DFT results

At the G₀W₀@HSE06 level, ordered Rb0.5K0.5S (space group P-62m) shows a minimum direct G0W0 band gap (HSE06 starting point) of 4.62 eV and a difference between the lowest direct and fundamental band gaps (E_dir − Eg) from G₀W₀ on top of HSE06 of 0.36 eV.
According to G₀W₀@HSE06, Cs4WS5 (space group P21/m) (start: HSE06) has a minimum direct G0W0 band gap (HSE06 starting point) of 2.50 eV and a difference between the lowest direct and fundamental band gaps (E_dir − Eg) from G₀W₀ on top of HSE06 of 0.06 eV.
At the G₀W₀@HSE06 level, the potassium thallium bismuth fluoride KTlBiF6 (space group P3) shows a minimum direct G0W0 band gap (HSE06 starting point) of 5.82 eV and a difference between the lowest direct and fundamental band gaps (E_dir − Eg) from G₀W₀ on top of HSE06 of 0.39 eV.
At the G₀W₀@HSE06 level, ordered Hg0.5Zn0.5F2 (space group Cmc2_1) shows a minimum direct G0W0 band gap (HSE06 starting point) of 5.56 eV and a difference between the lowest direct and fundamental band gaps (E_dir − Eg) from G₀W₀ on top of HSE06 of 0.00 eV.